DFT results

GGA-PBEsol run on Ba-Sr-Zn-Sn compound BaSrZn2Sn2 (P-3m1, #164), (11-20) surface, 4.6 Å film (remark: doubtful: the gap is so narrow that the bands may be crossed or inverted) finished: calculated lowest direct band-gap energy E_dir = 0.271 eV
HSE run on MnCO3 (manganese(II) carbonate) (P2/c, #13), Ge substitutional on C, 1 in 6 (remark: not the ground state; doubtful: the cell isn't fully relaxed) finished: calculated largest Eg near the Fermi energy = 4.110 eV, calculated E_LUMO − E_HOMO = 4.110 eV, total magnetic moment per cell = 30 Bohr magnetons, maximum local spin moment = 4.446 Bohr magnetons
r2SCAN+SOC run on In3NAsSb (Cm, #8), (010) surface, 8.2 Å film (remark: doubtful: it includes the strain energy of another functional's geometry) finished: γ_surf = 0.44 J/m²
HSEsol+SOC run on TiSn4S2Se8 (P3m1, #156) finished: calculated largest Eg near the Fermi energy = 0.547 eV, calculated E_LUMO − E_HOMO = 0.547 eV
GGA-PBEsol run on LaRhAsF (P4/nmm), (101) surface, 10.9 Å film finished: γ_surf = 1.03 J/m²
BLYP run on CaIrO3 (calcium iridate) (Cmcm, #63) (remark: doubtful) finished: density of electronic states g(E) within roughly 0.2 eV on either side of the Fermi level = 0.586 states/eV per atom, maximum local spin moment = 0.276 Bohr magnetons
BEEF-vdW run on Ba2Au3Zn4Ge (barium gold zinc germanide) (P-4m2, #115), neutral Au self-interstitial, 30-atom cell, from the pure elements (remark: doubtful: it includes the strain energy of another functional's geometry) finished: energy of formation = 1.51 eV
r²SCAN run on InAl4P2As3 (Imm2), Mg substituting for Al (site 1 of 4), 1 in 12 finished: energy of substitution = 0.92 eV